{"formula": "amorphous HfO2 surface with an F coverage of 6.7 nm⁻²", "case": "reaction Hf* + 4 F* + 2 Al(CH3)3(g) → Hf vacancy + HfF2(CH3)2(g) + 2 AlF(CH3)2(g) at a top Hf atom (originally bonded to 5 F and 1 O), 1.19 nm² surface cell", "xc": "r²SCAN+rVV10", "remark": "this method missed its lab check on which materials etch; one patch of a glass that a learned potential made; the surface is metastable, as it has a lower form", "overall ΔE per removed atom [eV]": 4.68}
{"formula": "fluorinated α-Al2O3(0001), with 10.2 F per nm²", "case": "reaction Al* + 3 F* + Ga(NMe2)3(g) → Al vacancy + AlF2(NMe2)(g) + GaF(NMe2)2(g) at a top Al atom (originally bonded to 3 F and 3 O), in a rebuilt form of the surface, 1.37 nm² cell", "xc": "ωB97M-V//r²SCAN+rVV10", "remark": "r2SCAN+rVV10 missed its lab check on which materials etch; the starting site has a lower form; the surface has many rebuilt forms, and lower ones may exist", "overall ΔE per removed atom [eV]": 4.75}
{"formula": "5-coordinate surface site on α-AlF3(01-12)", "case": "reaction Al* + 3 F* + 3 Hhfac(g) → Al vacancy + Al(hfac)3(g) + 3 HF(g) at a top Al atom (originally bonded to 5 F), 1.92 nm² surface cell", "xc": "ωB97M-V//r²SCAN+rVV10", "remark": "r2SCAN+rVV10 missed its lab check on which materials etch", "overall ΔE per removed atom [eV]": 3.88}
{"formula": "HfF4(100) surface", "case": "reaction Hf* + 4 F* + 2 SiI4(g) → Hf vacancy + HfF2I2(g) + 2 SiFI3(g) at a top Hf atom (originally bonded to 6 F), 1.52 nm² surface cell", "xc": "ωB97M-V//r²SCAN+rVV10", "remark": "r2SCAN+rVV10 missed its lab check on which materials etch", "overall ΔE per removed atom [eV]": 3.20}
{"formula": "β-ZrF4(100)", "case": "reaction Zr* + 4 F* + THF(g) → Zr vacancy + ZrF4(THF)(g) at a top Zr atom (originally bonded to 6 F), 1.54 nm² cell", "xc": "ωB97M-V//r²SCAN+rVV10", "remark": "not checked against measurements", "overall ΔE per removed atom [eV]": 2.45}
{"formula": "InF3(01-12) surface", "case": "reaction In* + 3 F* + 2 Hhfac(g) → In vacancy + InF(hfac)2(g) + 2 HF(g) at a top In atom (originally bonded to 6 F), 1.17 nm² surface cell", "xc": "RPBE//r²SCAN+rVV10", "remark": "r2SCAN+rVV10 missed its lab check on which materials etch", "overall ΔE per removed atom [eV]": 2.66}
{"formula": "ScF3(100) at its fivefold site", "case": "reaction Sc* + 3 F* + H(Me2amd)(g) → Sc vacancy + ScF2(Me2amd)(g) + HF(g) (Me2amd = N,N'-dimethylacetamidinate) at a top Sc atom (originally bonded to 5 F), 1.62 nm² cell", "xc": "HSE06-D3(BJ)//r²SCAN+rVV10", "remark": "r2SCAN+rVV10 missed its lab check on which materials etch; the vacancy's form may be peculiar to r2SCAN+rVV10", "overall ΔE per removed atom [eV]": 5.66}